Calculated properties

1. InGa2N2As (Imm2), -0.75% biaxial strain in the (001) plane: r2SCAN+D4 density of states within about 0.2 eV of the Fermi level 0.108 states/eV per atom
2. SrGa2O4 (C2): r2SCAN meta-GGA mean distance from the Ga site to its 4 nearest neighbours 1.841 Å